Computed values

At the DFT-PBEsol level, Zr$_8$Bi (I4/mmm, No. 139) shows an average DOS within approximately ±0.4 eV of the Fermi level of 1.144 states/eV per atom.
According to WC, a Rb-for-Sr substitution in SrAl$_4$O$_7$ (C2/c, No. 15) (substitution level 1/4) (remark: doubtful: it includes the strain energy of another functional's geometry) has a substitutional energy of 5.45 eV.
At the DFT (r2SCAN) level, a Co-for-Ru substitution (site 2 of 3) in V$_2$Mn$_3$Ru$_3$ (R3m, No. 160) (substitution level 1/12) (remark: doubtful) shows an average DOS within approximately ±0.4 eV of the Fermi level of 0.659 states/eV per atom, a degree of spin polarisation around E$_F$ of 31.81 %, a total spin moment per cell of 28.73 μB and a highest spin magnetic moment among all atomic sites of 3.785 μB.
According to DFT (LDA), In4AlPSb4 (Cm) has a calculated gap between the highest occupied and lowest unoccupied levels of 0.132 eV.
According to DFT (r2SCAN), MgRuO4 (P2/c) has a formation energy of -1.57 eV/atom.
At the optB88-vdW level, neutral antisite Mg on the Mo sublattice in Mg$_3$MoO$_6$ (R3, No. 146) (supercell size: 70 atoms) shows a total spin moment per cell of 4 μB and a highest spin magnetic moment among all atomic sites of 0.424 μB.
According to DFT-PBEsol, ScCo$_2$Ga$_3$ (Cmcm, No. 63) has a formation energy of -0.47 eV/atom.
According to HSEsol, the (110) surface of V3AsN (Cmcm) (5.9 Å film) has an average DOS within approximately ±0.2 eV of the Fermi level of 0.520 states/eV per atom.
At the TM level, W$_2$AlGe$_3$ (Amm2, No. 38) shows an average DOS within approximately ±0.4 eV of the Fermi level of 0.327 states/eV per atom.
According to DFT (r2SCAN), a (100)-oriented slab of TiNi$_2$Al$_5$ (slab thickness of about 8 Å, indexed in the ordered cell, Al atoms nearest the surface replaced with Ru) has an average DOS within approximately ±0.2 eV of the Fermi level of 0.897 states/eV per atom.
At the DD-RSH-CAM level, a Se-for-S substitution (next to 2 Cd and 2 Zn) in ordered Cd$_{0.5}$Zn$_{0.5}$S (I$\bar{4}$m2, No. 119) (substitution level 1/16) shows a calculated max. energy gap near E$_F$ of 2.974 eV and a calculated gap between the highest occupied and lowest unoccupied levels of 2.974 eV.
At the hybrid DFT (HSE06) level, In substituting for Zn in Ti5PtZn2 (C2/m) (1 in 8) shows a substitutional energy of -0.10 eV.